Calculated properties

When monoclinic TbCuS2 (P21/c, #14) is calculated with r²SCAN, the heat of formation is -1.62 eV/atom.
When NaMnWCl6 (R3) is calculated with r²SCAN+U, the heat of formation is -1.45 eV/atom.
When InSn2GeTe (P-3m1) is calculated with r²SCAN+rVV10, the heat of formation is -0.15 eV/atom.
We ran HSE06 on rhombohedral CdCN2 (R-3m, #166) and found that its heat of formation is 0.09 eV/atom.
When orthorhombic BeCN2 (Fdd2, #43) is calculated with r²SCAN, the heat of formation is -0.48 eV/atom.
We ran r²SCAN+rVV10 on orthorhombic PbAl2O4 (Ama2, #40) and found that its heat of formation is -2.73 eV/atom.
When CsV2O5 (P4/nmm) is calculated with r²SCAN+U, the heat of formation is -2.46 eV/atom.
When monoclinic Mg4N2S (P2/m, #10) is calculated with r²SCAN, the heat of formation is -0.97 eV/atom.
We ran rev-vdW-DF2 on triclinic As2SeS (P1, #1) and found that its heat of formation is -0.07 eV/atom.
When rhombohedral Co2Sb3As3 (R-3, #148) is calculated with GGA-PBE, the heat of formation is -0.21 eV/atom.
We ran HSE06 on trigonal LuThO2N (P3m1, #156) and found that its heat of formation is -2.94 eV/atom.
We ran r²SCAN+rVV10 on elpasolite Rb2NaCoF6 and found that its heat of formation is -2.83 eV/atom.